First-principles data

With DD-PBE0 on HSE06 geometries, we obtain for a native O interstitial paired with a Si-on-Hf substitution (O$_{\mathrm{i}}$–Si$_{\mathrm{Hf}}$) in monoclinic HfO$_2$ (charge -1, spin 1/2, about C1 symmetry, nucleus: Hf with 7 O at 2.06 to 2.20 Å, 2.14 Å from the atom with the most spin) (remark: this charge is never the stable one; the isotropic part lacks core polarization) a ¹⁷⁷Hf Fermi contact hyperfine interaction of -8.52 MHz and a ¹⁷⁷Hf dipolar HFC A$_{dip}$ (A∥ = A$_{iso}$ + 2A_dip) of 0.73 MHz.